DFT results

[RS-DDH] Cs₂Hg₂Br₂I₃Cl (Pm), +0.8% uniaxial deformation along [001]: calculated band gap = 4.08 eV
[r²SCAN] Sn₅Se₄Te (I4/mmm), lattice fixed to that of Pb₅Se₄Te (remark: doubtful: the gap is so narrow that the bands may be crossed or inverted): calculated band gap = 0.02 eV [expt.: unstrained SnSe0.8Te0.2 (alloy, Pnma): optical gap = 0.6 eV (298 K, Te content approximately 20%, near solubility limit)]